At the PET-OMat-S (machine-learned potential) level, Al$_5$P$_4$Sb (#160) (+1.5% uniaxial strain along [0001], other dimensions held) shows a strain energy per atom of 2.412 meV/atom and a uniaxial normal stress (compression negative) of 2.235 GPa.

According to r²SCAN, Hg$_3$Se$_4$Te$_2$Zn$_3$ (#8) (+1.6% biaxial strain in the (100) plane) has a strain energy per atom of 2.987 meV/atom and a mean in-plane stress (negative in compression) of 1.087 GPa.

According to r²SCAN, PdSn$_4$ (#68) (+2% uniaxial strain along [100]) has a strain energy per atom of 2.640 meV/atom and a uniaxial normal stress (compression negative) of 1.533 GPa.

At the GFN1-xTB (tight binding) level, GeSi$_2$Sn (#10) (+1.5% biaxial strain in the (010) plane) shows a strain energy per atom of 4.411 meV/atom and a mean in-plane stress (negative in compression) of 1.881 GPa.

At the GGA-PBEsol level, BrCl$_2$Cs$_3$ (#187) (+1.6% uniaxial strain along [0001], other dimensions held) shows a strain energy per atom of 0.785 meV/atom and a uniaxial normal stress (compression negative) of 0.433 GPa.

At the PET-OMat-S (machine-learned potential) level, W4IrPt3 (Fmm2) (+0.8% uniaxial strain along [010]) shows a strain energy per atom of 1.555 meV/atom and a uniaxial normal stress (compression negative) of 3.974 GPa.

According to optB88-vdW, Bi$_2$Zn (#164) (+3.6% shear strain between [1-100] and [0001]) (remark: doubtful) has a strain energy per atom of -0.973 meV/atom.

According to PET-OMat-S (machine-learned potential), Au$_6$HfMn (#12) (+3.6% uniaxial strain along [010], other dimensions held) has a strain energy per atom of 10.95 meV/atom and a uniaxial normal stress (compression negative) of 5.310 GPa.

At the GGA-PBEsol level, Co$_5$Cu (#10) (+3% biaxial strain in the (010) plane) (remark: doubtful) shows a strain energy per atom of 22.92 meV/atom.

According to bond-order (force field), ZnCdTe2 (P-4m2) (-3% uniaxial strain along [110]) has a strain energy per atom of 3.095 meV/atom and a uniaxial normal stress (compression negative) of -1.068 GPa.

According to PET-OMAD-S (machine-learned potential), orthorhombic PW (+0.75% uniaxial strain along [010]) has a strain energy per atom of 0.623 meV/atom and a uniaxial normal stress (compression negative) of 1.796 GPa.

According to MEAM (force field), NiV (#123) (+1% uniaxial strain along [001]) has a strain energy per atom of 1.253 meV/atom and a uniaxial normal stress (compression negative) of 3.224 GPa.

At the CHGNet 0.3.0 (machine-learned potential) level, Pd2In3 (P-3m1) (-1.2% biaxial strain in the (0001) plane) shows a strain energy per atom of 0.747 meV/atom and a mean in-plane stress (negative in compression) of -0.513 GPa.

At the PET-OMat-S (machine-learned potential) level, Al$_7$Ti (#225) (+2% biaxial strain in the (001) plane) shows a strain energy per atom of 5.595 meV/atom and a mean in-plane stress (negative in compression) of 2.491 GPa.

At the GGA-PBEsol level, TiNi5Cu2 (I4/mmm) (-1.6% biaxial strain in the (001) plane) shows a strain energy per atom of 3.837 meV/atom and a mean in-plane stress (negative in compression) of -3.389 GPa.

At the GGA-PBEsol level, Ca$_2$KPb$_2$Rb$_3$ (#6) (+0.5% biaxial strain in the (100) plane) shows a strain energy per atom of 0.073 meV/atom and a mean in-plane stress (negative in compression) of 0.078 GPa.

At the PET-MAD-S 1.6 (machine-learned potential) level, pyrite-type GeN2 (Pa-3) (-2% uniaxial strain along [111]) shows a strain energy per atom of 5.722 meV/atom and a uniaxial normal stress (compression negative) of -10.67 GPa.

At the MACE-MPA-0 (machine-learned potential) level, BiO$_6$Pb$_2$Ta (#12) (-3% biaxial strain in the (100) plane, other dimensions held) shows a strain energy per atom of 27.49 meV/atom and a mean in-plane stress (negative in compression) of -10.36 GPa.

According to Tersoff (force field), CSi5 (R32) (+1% biaxial strain in the (0001) plane, other dimensions held) has a strain energy per atom of 3.147 meV/atom and a mean in-plane stress (negative in compression) of 3.117 GPa.

At the MACE-MPA-0 (machine-learned potential) level, AuNi$_3$Sn$_2$ (#194) (-0.75% biaxial strain in the (0001) plane) shows a strain energy per atom of 1.502 meV/atom and a mean in-plane stress (negative in compression) of -1.931 GPa.

According to MACE-MPA-0 (machine-learned potential), O$_2$PdZn (#166) (+1.8% shear strain between [1-100] and [0001]) has a strain energy per atom of 0.326 meV/atom and a shear stress component of 0.474 GPa.

At the BEEF-vdW level, Cl$_5$Rb$_2$SbSe (#107) (+1.12% shear strain between [110] and [001]) shows a strain energy per atom of 0.095 meV/atom and a shear stress component of 0.081 GPa.

According to PET-OMat-S (machine-learned potential), rutile MoO$_2$ (#136) (+1.5% biaxial strain in the (110) plane, other dimensions held) has a strain energy per atom of 9.068 meV/atom and a mean in-plane stress (negative in compression) of 7.826 GPa.

At the PBEsol+D3 level, F$_6$GeLiRb (#149) (+1% biaxial strain in the (11-20) plane) shows a strain energy per atom of 0.405 meV/atom and a mean in-plane stress (negative in compression) of 0.414 GPa.

According to GGA-PBEsol, SnPb4Se5 (R-3m) (+1.2% uniaxial strain along [1-100]) has a strain energy per atom of 0.619 meV/atom and a uniaxial normal stress (compression negative) of 0.641 GPa.

At the PET-MAD-S 1.6 (machine-learned potential) level, Mg$_3$Se$_2$SnTe$_2$ (#160) (-1.2% biaxial strain in the (11-20) plane) shows a strain energy per atom of 2.374 meV/atom and a mean in-plane stress (negative in compression) of -1.270 GPa.

At the MEAM (force field) level, B20 AlPt (+1.5% uniaxial strain along [110]) shows a strain energy per atom of 1.618 meV/atom and a uniaxial normal stress (compression negative) of 2.215 GPa.

At the SevenNet-l3i5 (machine-learned potential) level, BaO$_5$Ti$_2$ (#12) (+1.12% shear strain between [100] and [010]) shows a strain energy per atom of -1.310 meV/atom and a shear stress component of 0.761 GPa.

At the rMS-RPBEl level, CuAu-ordered CuInS$_2$ (+1.6% biaxial strain in the (001) plane) shows a strain energy per atom of 1.948 meV/atom and a mean in-plane stress (negative in compression) of 1.127 GPa.

According to PBEsol+D3(BJ), MgSe$_2$Zn (#187) (+3% uniaxial strain along [0001]) has a strain energy per atom of 4.319 meV/atom and a uniaxial normal stress (compression negative) of 1.976 GPa.

According to GGA-PBEsol, MnNi5Fe2 (I4/mmm) (-2% biaxial strain in the (001) plane) (remark: doubtful) has a strain energy per atom of 7.484 meV/atom.

At the GGA-PBEsol level, F$_6$HgRb$_2$ (#225) (+1.6% uniaxial strain along [001]) shows a strain energy per atom of -0.275 meV/atom and a uniaxial normal stress (compression negative) of -0.187 GPa.